Simulation summary

Calculations on a bilayer of α-In2Se3 (fourfold side down) on α-In2Se3 (fourfold side up) with its upper layer shifted 5/12 of the cell's long diagonal from AcBbA AbBcA stacking (under a vertical pressure of 1 GPa, sites lettered from the bottom, anions in capitals, AcBbA BcCaB is at 1/3) with r2SCAN+rVV10 (remark: not checked against measurements; a layer's own planes slip at some shifts, so it may keep its form only by symmetry) yield an energy (enthalpy) relative to AcBbA BcCaB stacking of 13.82 meV per unit cell, a distance from the top atomic plane of the lower layer to the bottom atomic plane of the upper layer of 2.991 Å and a dipole potential step (upper vacuum relative to lower vacuum) of 1.8 mV.